{"formula": "gas-phase reaction TeMe(iPr) → TeMe + iPr", "xc": "PBE0-D3(BJ)", "d(Te-C) to the leaving ligand in the reactant [Å]": 2.165, "total Wiberg-Mayer bond order to the dissociating ligand": 0.94, "relaxed force constant of the breaking bond [N/m]": 193, "Bader fragment charge of the leaving ligand before dissociation [e]": -0.17, "vertical electronic dissociation energy (unrelaxed fragments) [kJ mol⁻¹]": 261}